Crystal & Space group & System & Theory & Remark & Result \\
\hline
SrFeSbO5 & C2/c & - & r2SCAN+U & without LO-TO splitting & highest zone-center phonon frequency 814 cm-1 \\
ScSi & Pnma & - & r2SCAN & - & plasma energy 3.7 eV; root mean square Fermi speed 0.46 ×10⁶ m/s; coupling weighted logarithmic mean phonon energy 28 meV; coupling weighted root mean square phonon energy 32 meV; lambda times mean square phonon energy 220 meV²; phonon energy below which half of lambda lies 27 meV \\
Cu3PO4 & P-43m & holes & HSE06 + spin-orbit coupling & - & Seebeck coefficient at 600 K (doping 1e+18 per cm³) 761 μV/K; Seebeck coefficient at 600 K (doping 1e+19 per cm³) 563 μV/K; Seebeck coefficient at 600 K (doping 1e+20 per cm³) 366 μV/K; Seebeck coefficient at 600 K (doping 1e+21 per cm³) 177 μV/K \\
Ag2CuTaTe4 & P-42m & - & r2SCAN+rVV10 & without LO-TO splitting & highest zone-center phonon frequency 210 cm-1 \\